Formula & Symmetry & Case & Theory & Remark & Result \\
\hline
Cr3C2N & P-62m & +1.6% isotropic strain within the (0001) plane & SCAN & doubtful & DOS near EF (about ±0.2 eV) 0.380 states/eV per atom; E(ε) − E(0) 9.312 meV per atom; mean in-plane normal stress in the tension-positive convention 11.59 GPa \\
Cu5Sn3 & P-6m2 & - & PBEsol & - & DOS near EF (about ±0.2 eV) 0.298 states/eV per atom \\
HfSiCSn & R3m & under an applied pressure of 3 GPa & r2SCAN & - & DOS near EF (about ±0.2 eV) 0.365 states/eV per atom \\
LaNiGa2 & Cmmm & uniaxial strain ε = +3.6% along [010] & r2SCAN & - & DOS near EF (about ±0.2 eV) 0.620 states/eV per atom \\
GaBNP & P3m1 & on the lattice of AlBNP & rev-vdW-DF2 & - & DOS near EF (about ±0.2 eV) 0.209 states/eV per atom \\
CoSi & P4/mmm & - & LDA (VWN) & - & DOS near EF (about ±0.2 eV) 0.768 states/eV per atom; spin polarisation of the electronic states near the Fermi level -5.53 %; maximum site-projected spin moment 0.287 μ_B \\
Pt6GeSi2 & P31m & under an applied pressure of 6 GPa & PBEsol & - & DOS near EF (about ±0.2 eV) 0.178 states/eV per atom \\
RhCuAl2 & P4/mmm & +1% isotropic strain within the (001) plane & PBEsol & - & DOS near EF (about ±0.2 eV) 0.320 states/eV per atom; avg. Fermi velocity vF 6.687 10⁵ m/s; E(ε) − E(0) 1.382 meV per atom; mean in-plane normal stress in the tension-positive convention 1.733 GPa \\